Computed values

•Ga≡N3 defect near the interface of SiO2 on polar-face GaN, 0.7 Å into the GaN from interface 1, the Ga face, (0001), of GaN against SiO2, total charge 0, reaction: among the atoms of Ga-H + H′2, a step that breaks Ga-O, Ga-H and H-H and forms Ga-H and H-H
functional: HSE06 + transition-state theory with a kT/h prefactor
remark: one path at one site in one model; a more direct path may be much lower; not checked against measurements
lg(k_f/s⁻¹), ZPE-corrected, at 125 °C: 2.0
lg(k_f/s⁻¹), ZPE-corrected, at 400 °C: 6.7

InP (space group F-43m), ordered alloy with C on 1 of 8 P sites, neutral In8P7C cell of symmetry F-43m, in shear on (111) along [11-2], other stresses relaxed
functional: r²SCAN
separation of the indium–phosphorus neighbours most extended by the load when sheared to 17.5% strain: 2.657 Å
separation of the indium–phosphorus neighbours most extended by the load when sheared to 21% strain: 2.675 Å
separation of the indium–phosphorus neighbours most extended by the load when sheared to 24.5% strain: 2.694 Å
separation of the indium–phosphorus neighbours most extended by the load when sheared to 28% strain: 2.717 Å
separation of the indium–phosphorus neighbours most extended by the load when sheared to 31.5% strain: 2.745 Å
separation of the indium–phosphorus neighbours most extended by the load when sheared to 35% strain: 2.780 Å

a-In–Ga–Zn–O with cation ratio In:Ga:Zn = 3:1:1, O atom (bonded to 3 In; to 4 In without the defect; 3.42 Å from the defect) at an O vacancy (charge +2; the missing O was bonded to 4 In; nearest metals In at 2.2 Å, In at 2.6 Å, In at 2.7 Å, In at 3.1 Å and In at 3.6 Å)
functional: HSE06 on r²SCAN geometries
remark: such values missed their lab check; a learned potential made the glass
C_Q (e²qQ/h) of ¹⁷O: -4.01 MHz

Si3≡C• center with its central C replaced by Sb near the polar-face 4H-SiC/SiO2 interface, 1.0 Å deep in 4H-SiC, interface 2, C-face (000-1) 4H-SiC/SiO2
functional: HSE
remark: one site in one model; its depth differs with its charge; this method missed its lab check
position of the +1/0 charge transition level relative to the valence-band maximum of 4H-SiC: 0.53 eV